Simulation summary

crystal; symmetry; case; functional; remark; E_surf [J/m^2]
RbTlI2; R-3m; (10-10) surface, 7.2 Å film; r2SCAN+SOC; doubtful: it includes the strain energy of another functional's geometry; 0.19